Computed values

formula & symmetry & case & functional & remark & shortest bond length from W to its first coordination sphere [Å] & longest W bond length in the first coordination shell [Å] \\
\hline
Fr$_2$WOCl$_5$ & No. 107 & (001)-plane biaxial strain: +3%, cell clamped out of plane & r2SCAN & doubtful: two programs disagree under PBEsol & 1.702 & 1.702 \\